First-principles data

Heusler TmCu2In by DFT (PBEsol) => density of states within about 0.2 eV of the Fermi energy 2.474 states/eV per atom, mean magnitude of the group velocity on the Fermi surface 1.215 10⁵ m/s, spin polarisation in the vicinity of the Fermi level -81.12 %, max. atomic spin moment ms 1.422 μ_B